Calculated properties

| compound | space group | method | remark | formation enthalpy [eV/atom] |
|---|---|---|---|---|
| CaMgZn2Bi2N6 | P1 | PET-OMAD-S (machine-learned potential) | - | 0.04 |
| ordered Mg0.8Zn0.2Se | I4/m, #87 | SevenNet-l3i5 (machine-learned potential) | - | -1.05 |
| V10CoNi | C2/m, #12 | DFT-LDA | doubtful: it includes the strain energy of another functional's geometry | -0.08 |
| MoIr4Al3 | P4/mmm, #123 | r2SCAN+rVV10 | - | -0.65 |